Computed values

formula & system & functional & remark & aluminum-27 A-tensor principal value closest to zero [MHz] & principal ²⁷Al hyperfine coupling of second-largest magnitude [MHz] & largest-magnitude principal value of the ²⁷Al hyperfine tensor [MHz] \\
\hline
aluminum nitride AlN & complex of aluminum-site germanium and aluminum-site lithium, charge +1, spin 1, about C1 symmetry, nucleus: Al with 4 N at 1.86 to 1.90 Å, 4.61 Å from the atom with the most spin & hybrid DFT (HSE06) & the ground state is unsure; the isotropic part lacks core polarization & -12.7 & -14.4 & -14.8 \\